First-principles data

PBE predicts that tetragonal SmPd₅Si (P4/mmm) (remark: 4f moments left out) has a magnetic moment of 0.00 μ_B/atom.
PBE predicts that LiBaVS4 (I222) has a magnetic moment of 0.00 μ_B/atom.